Calculated properties

Compound, Space group, Theory, Remark, Result, experimental value
Ge₄SeTeS₂, "Pm, No. 6", HLE16, -, RI at 193 nm 1.197; extinction coefficient at 193 nm 1.935, -
Al₈Pt₇Ru, "Pm3̄m, No. 221", v2-sregTM, -, RI at 193 nm 2.197; extinction coefficient at 193 nm 1.733, -
Mg₂Si, "Fm3̄m, No. 225", HSE06 hybrid DFT, doubtful, RI at 193 nm 0.490, "refractive index = 4 (at 550 nm, approximate value)"
Mg4Hf3ZrRh4Ga4, P-43m, r2SCAN meta-GGA, -, RI at 193 nm 1.336; extinction coefficient at 193 nm 2.281, -
Al₈Pt₅Ru₃, "Pm3̄m, No. 221", LAK, -, RI at 193 nm 2.444; extinction coefficient at 193 nm 1.383, -
Lu₄Te₃S₂O₂, "C2, No. 5", DFT (PBEsol), -, RI at 193 nm 1.960; extinction coefficient at 193 nm 1.986, -
L12 Cu₃Ag, "Pm3̄m, No. 221", DFT (PBEsol), doubtful: two programs disagree under PBEsol, RI at 193 nm 1.131, -
Ga₂Cu₄Y, "I4/mmm, No. 139", DFT (PBEsol), -, RI at 193 nm 1.242; extinction coefficient at 193 nm 1.997, -
Mo₂CuYO₈, "P1̄, No. 2", GW (G₀W₀@r2SCAN), -, RI at 193 nm 1.848; extinction coefficient at 193 nm 1.364, -
D03 WTa3, Fm-3m, MS-PBEl, -, RI at 193 nm 1.411, -
GaRhHfMg, "F4̄3m, No. 216", rSCAN, -, RI at 193 nm 1.411; extinction coefficient at 193 nm 2.328, -
W4Ta7Mo5, P-43m, optB88-vdW, doubtful, RI at 193 nm 0.905, -